Calculated properties

According to r2SCAN+D3(BJ), a neutral interstitial Li atom in monoclinic ordered MoS₁.₂₅Se₀.₂₅Te₀.₅ in No. 6 (24 atoms/cell) has a largest host-atom relaxation distance of 0.213 Å.

According to DFT (r2SCAN), a neutral As-on-Zn antisite defect in tetragonal ordered LaCd₀.₅Zn₀.₅AsO in No. 115 (32 atoms/cell) has a largest host-atom relaxation distance of 0.204 Å.

According to DFT (r2SCAN), a neutral B interstitial in Hf3Zr3In in P63/m (28-atom cell) has a largest host-atom relaxation distance of 0.074 Å.

According to DFT (r2SCAN), a neutral interstitial Xe atom in B2 InYb (32 atoms/cell) has a largest host-atom relaxation distance of 0.968 Å.

According to DFT (r2SCAN), a neutral interstitial H atom in monoclinic Ga₂InAs₂Sb in No. 8 (36 atoms/cell) has a largest host-atom relaxation distance of 0.715 Å.

At the DFT (r2SCAN) level, a neutral interstitial C atom in orthorhombic intermetallic Ru₂Co₃NiAl₆ in No. 47 (24 atoms/cell) shows a largest host-atom relaxation distance of 0.389 Å.

At the DFT (r2SCAN) level, a neutral Ga-site vacancy (next to 1 N) in trigonal Ga₃N₂P in No. 156 (24 atoms/cell) shows a largest host-atom relaxation distance of 0.433 Å.

At the DFT (r2SCAN) level, a neutral interstitial Cu atom in trigonal SrVZnF₆ (strontium vanadium zinc fluoride) in No. 149 (27 atoms/cell) shows a largest host-atom relaxation distance of 1.931 Å.

At the DFT (r2SCAN) level, the neutral Y self-interstitial in triclinic intermetallic Y₈GaAl₂ in No. 2 (33 atoms/cell) shows a largest host-atom relaxation distance of 3.050 Å.

According to r2SCAN+D3(BJ), a neutral interstitial H atom in triclinic Bi₃SbS₂Te₄ in No. 1 (30 atoms/cell) has a largest host-atom relaxation distance of 0.378 Å.

According to DFT (r2SCAN), the neutral As self-interstitial in tetragonal MnZnAsO in No. 99 (32 atoms/cell) has a largest host-atom relaxation distance of 0.291 Å.

According to DFT (PBEsol), a neutral interstitial H atom in tetragonal V₄SbSe₈ in No. 119 (26 atoms/cell) has a largest host-atom relaxation distance of 0.141 Å.

At the DFT (r2SCAN) level, a neutral Sn-site vacancy in tetragonal Sn₂PbSSe₂ in No. 139 (30 atoms/cell) (remark: doubtful: the cells may differ in a second way, such as a distortion that only some of them made, so their differences needn't come from the stated change) shows a largest host-atom relaxation distance of 0.212 Å.

At the DFT (r2SCAN) level, the neutral Ir self-interstitial in tetragonal intermetallic Ba₂Rh₃IrSn₄ in No. 115 (30 atoms/cell) shows a largest host-atom relaxation distance of 0.453 Å.

According to DFT (r2SCAN), the neutral Ca self-interstitial in tetragonal CaTeO₄ in No. 88 (24 atoms/cell) has a largest host-atom relaxation distance of 1.400 Å.

At the hybrid DFT (HSE06) level, the neutral Cd self-interstitial in triclinic ordered Cd₀.₆₂₅Hg₀.₂₅Zn₀.₁₂₅S in No. 1 (32 atoms/cell) shows a largest host-atom relaxation distance of 2.630 Å.